{"compound": "single Rh atom adsorbed on Rh(111) with 11.9 preadsorbed Zn atoms per nm²", "system": "slab area 1.01 × 10⁻¹⁴ cm² per cell", "method": "rev-vdW-DF2", "remark": "this method missed its lab check on clean surfaces", "ΔE_form vs. Rh(s) [eV]": 0.23, "E_ads − E_ads(clean surface), positive if weaker [eV]": -1.31}